Simulation summary

a shorted capacitor of wurtzite AlN (0001) between O-ended RuO2(101) electrodes, 8 cation planes thick, rutile RuO2 strained to fit the film, single domain, polarized from bottom to top, with one N vacancy in the outermost layer at the bottom interface, one per 50 Å², neutral cell | PBEsol with a finer k-mesh on r²SCAN+rVV10 geometries (remark: not checked against measurements; an electrode reconstructed; the defect may be spread over several sites) | uncorrected E$_{vac}$ relative to N$_2$ at 0 K -1.37 eV
shorted MIM capacitor with a wurtzite Al$_{0.67}$Sc$_{0.33}$N(0001) dielectric and Pt(111) electrodes, 8 cation planes thick, ordered alloy with zigzag chains of the rarer cation, fcc Pt strained to fit the film, abrupt single-domain model, polarized from bottom to top, with one N vacancy in the layer of cation plane 5 from the bottom, one per 55 Å², neutral cell | spin-polarized r²SCAN+rVV10 on geometries relaxed without spin (remark: not checked against measurements) | uncorrected E$_{vac}$ relative to N$_2$ at 0 K 4.03 eV
ferroelectric Pca2_1 HfO$_2$(111) film sandwiched between Ru(0001) electrodes under short-circuit conditions, 6 cation planes thick, hcp Ru strained to fit the film, abrupt single-domain model, polarization counted from cubic fluorite, polarized from bottom to top, with one O vacancy just above cation plane 4 from the bottom (by its place in the cubic fluorite), on a site that is threefold in the bulk, one per 45 Å², neutral cell | r²SCAN+rVV10 (remark: not checked against measurements; the defect may be spread over several sites; includes a change in the film far from the defect) | uncorrected E$_{vac}$ relative to O$_2$ at 0 K 6.65 eV
a shorted capacitor of wurtzite AlN (0001) between RhAl(110) electrodes, 8 cation planes thick, CsCl-type RhAl strained to fit the film, abrupt single-domain model, polarized from bottom to top, with one N vacancy in the outermost layer at the top interface, one per 83 Å², neutral cell | LDA on r²SCAN+rVV10 geometries (remark: not checked against measurements; the electrode is strained by up to 6.4%) | uncorrected E$_{vac}$ relative to N$_2$ at 0 K 3.55 eV
shorted MIM capacitor with a wurtzite AlN(0001) dielectric and Al(111) electrodes, 8 cation planes thick, fcc Al strained to fit the film, abrupt single-domain model, polarized from bottom to top, with one N vacancy in the layer of cation plane 2 from the bottom, one per 58 Å², neutral cell | r²SCAN+rVV10 (remark: not checked against measurements; an electrode reconstructed) | uncorrected E$_{vac}$ relative to N$_2$ at 0 K 5.68 eV | Bader electron transfer from the defect to the bottom electrode atoms 0.46 | number of electrons accepted from the defect by the atoms of the top electrode itself, from Bader charge analysis -0.02